First-principles data

When F on O's site next to Sc on Mg's site in MgO [Fm-3m] (charge +1, spin 1/2, about C2v symmetry, nucleus: Mg with 6 O at 2.10 to 2.13 Å, 2.97 Å from the atom with the most spin, mean of 2 alike) is calculated with DD-PBE0 on HSE06 geometries (remark: the isotropic part lacks core polarization), the isotropic HFCC of magnesium-25 is 0.68 MHz and the ²⁵Mg axial hyperfine parameter b (A∥ = a + 2b) is -0.20 MHz.
We ran r²SCAN on an O atom (bonded to 1 In, 1 Ga and 1 Zn; to 1 In, 2 Ga and 1 Zn without the defect; 2.88 Å from the defect) at interstitial H (charge -1; as a hydroxyl; nearest metals Ga at 2.4 Å, Ga at 2.8 Å, Zn at 2.8 Å, In at 2.9 Å and In at 3.1 Å) in amorphous InGaZnO_x (In/Ga/Zn molar ratio 2/3/1) (remark: not checked against measurements; a learned potential made the glass; it may ionize in a larger cell; metals trap two of the electrons, and in HSE06 such forms are almost never as stable as charge +1; includes a lasting rearrangement of the glass; without the cell's charged background, about 0.2 eV higher per unit of positive charge; with the core hole its sign may differ) and found that its initial-state O 1s binding energy relative to the average for oxygen in the defect-free film is -0.30 eV and its O 1s binding energy shift without final-state effects, relative to the same atom in the absence of the defect is -0.97 eV.
We ran r2SCAN ΔSCF on HSE06 geometries on an added F atom (bonded to 1 Ge at 1.72 Å; 0.9 Å into the amorphous HfO2 from the interface) at a Ge dangling bond (backed by two Ge and one O) with added F (charge 0; 0.2 Å into the amorphous HfO2 from the interface) in a stack of HfO2/Ge(001) stack (remark: atoms' shifts narrowly missed their lab check; one small model of the interface) and found that its F 1s BE (vs. Ge VBM, calibrated to one measured peak) is 684.43 eV.
When the transition state in the aqueous oxidation of the Ge-Si bond of Ge(SiH3)2(OH)-SiH3 (a cluster model of SiGe) by peracetic acid with HF (3 further explicit waters, etchant at 1 mol/L, its parts already together, one-step oxidation; at this point: Ge-O forms, Si-O forms, Ge-Si breaks, O-O breaks and H transfer) is calculated with B3LYP-D4/C-PCM, the Ge-Si bond distance (bond to the leaving group) is 2.504 angstrom, the imaginary frequency magnitude is 287 1/cm, the forming Ge–O bond distance is 2.552 angstrom and the attack angle relative to the bond to the leaving group is 43 deg.
We ran harmonic transition-state theory on rev-vdW-DF2 on the elementary step H2O* → OH* + H* on C6H6-covered Mo(321) with 1.2 preadsorbed C6H6 per nm² (A = 1.67 nm²) (remark: this method missed its lab check on clean surfaces' barriers; any barrier to entering the layer is left out) and found that its log10 of the reactive sticking probability at 300 °C, assuming no blocking by the layer is 0.0.
When V_O defect in the interface region of a-ZrO2 on a-SiO2 (interface 2, depth 5.7 Å into a-ZrO2, 3 zirconium neighbors) is calculated with HSE (remark: one site in one model; this method missed its lab check; includes rebonding), the E − EV of amorphous ZrO2 for the vertical +1 → 0 transition is 4.57 eV, the reorganization energy in the final charge state, q = +1 → 0 is 1.05 eV, the E − EV of amorphous ZrO2 for the vertical 0 → +1 transition is 2.30 eV, the reorganization energy in the final charge state, q = 0 → +1 is 1.22 eV and the mass-weighted displacement ΔQ between charge states +1 and 0 is 5.7 amu^½ Å.
When GaAlAs2 (P-4m2) with a substitutional Si concentration of 3.4×10²⁰/cm³ (3.12% of Ga lattice sites) (chemically ordered alloy, periodic neutral impurities, r2SCAN lattice of the undoped host, spin-orbit coupling neglected) is calculated with LAK on r2SCAN geometries (remark: the same calculation in HSE06 missed its lab check; the band is ill-defined at some k-points; the sampled k-points may miss some valleys), the height of the Fermi level above the valence band top is 2.057 eV, the blue shift of the absorption edge is 0.115 eV, the optical effective mass of the conduction electrons is 0.317 m₀ and the ωp (unscreened) is 1.22 eV.
When an O atom (neighbours Zn at 1.98 Å (which has 4 O), Zn at 2.01 Å (4 O), Zn at 2.02 Å (4 O), Zn at 2.14 Å (4 O), Zn at 2.24 Å (4 O); 2.37 Å from the defect) at an O vacancy (charge +2; the missing O was bonded to 4 Zn; nearest metals Zn at 1.7 Å, Zn at 2.4 Å, Zn at 2.7 Å, Zn at 2.9 Å and In at 3.1 Å) in amorphous In-Zn-O with In:Zn = 1:5 (broadening of 1 eV, energy axis shifted so the ZnO peak matches experiment) is calculated with r2SCAN with half a core hole (remark: not checked against measurements; a learned potential made the glass; includes a lasting rearrangement of the glass), the σ_peak (O K-edge absorption, 1st of 2 peaks) is 1.27 Mb and the peak absorption cross section at the oxygen K edge (2nd peak out of 2) is 0.55 Mb.
We ran HSE06 ΔSCF on r2SCAN+rVV10 geometries on a Ta atom (in Cl3H2NTa; bonded to N and 3 Cl, and to 2 O of the surface) of the adsorbed product of the step O-TaCl4* + NH3 → O-TaCl3(NH2)* + HCl (earlier: TaCl5 binds at O-H and loses Cl as HCl) on α-cristobalite SiO2(101) with 4.9 single silanols per nm² (coverage 0.61 per nm²) (remark: its lab check passed, but had no case like this; its calibration, in a metal, may not carry over; the product may have lower forms; less sure for a transition metal in a compound) and found that its Ta 4f7/2 core ionization energy (relative to the vacuum level of the surface with no adsorbate, calibrated using one experimental peak) is 32.74 eV.
When Zn(Zr) in cubic ZrN is calculated with GGA-PBEsol (remark: not checked against measurements), the change in defect formation energy at -1.5% volumetric strain under hydrostatic deformation is -62 meV, the change in defect formation energy at +1.5% volumetric strain under hydrostatic deformation is 55 meV, the strain-induced change in formation energy, (001) biaxial strain of -2% is -188 meV, the strain-induced change in formation energy, (001) biaxial strain of +2% is 63 meV, the formation energy relative to the unstrained crystal at -1% strain under [100] uniaxial stress is -36 meV and the formation energy relative to the unstrained crystal at +1% strain under [100] uniaxial stress is 18 meV.
When the gas-phase protolysis SiH3N(CH3)2 + HN(CH3)2 → SiH2(N(CH3)2)2 + H2 is calculated with transition-state theory with Eckart tunneling on PBE0-D3(BJ)//ωB97X-D3(BJ) (remark: the same calculation in ωB97M-V missed its lab check on rates), the common logarithm of the high-pressure limiting rate coefficient in cm³ molecule⁻¹ s⁻¹ at 100 °C is -29.8, the common logarithm of the high-pressure limiting rate coefficient in cm³ molecule⁻¹ s⁻¹ at 200 °C is -26.9, the common logarithm of the high-pressure limiting rate coefficient in cm³ molecule⁻¹ s⁻¹ at 300 °C is -24.9 and the common logarithm of the high-pressure limiting rate coefficient in cm³ molecule⁻¹ s⁻¹ at 400 °C is -23.4.
We ran DD-PBE0 on HSE06 geometries on Mn on Ga's site in zinc-blende GaAs [F-43m] (charge 0, spin 2, about C3v symmetry, nucleus: As with 4 Ga at 2.44 to 2.45 Å, 6.21 Å from the atom with the most spin, mean of 6 alike) (remark: the isotropic part lacks core polarization) and found that its ⁷⁵As isotropic hyperfine coupling constant a_iso is 6.14 MHz and its ⁷⁵As anisotropic hyperfine constant b (A∥ = a + 2b) is 0.61 MHz.